Computed values

oxygen vacancy near the GeO2/Ge(110) interface, 5.2 Å from interface 1 in a-GeO2, coordinated by 2 Ge; HISS (remark: one site in one model; shallow levels aren't counted); most stable charge state over the full Ge bandgap 0.00 e